* nickeline (NiAs) in P63/mmc: DFT (r2SCAN) net magnetic moment μ 0.0 μB/atom
* V2O3(SO4)2 in R32: r2SCAN+rVV10 net magnetic moment μ 0.0 μB/atom
* Ga2C3N6 in R-3c: hybrid DFT (HSE06) net magnetic moment μ 0.0 μB/atom
* Sb23O30F3 in Cm: r2SCAN+rVV10 net magnetic moment μ 0.0 μB/atom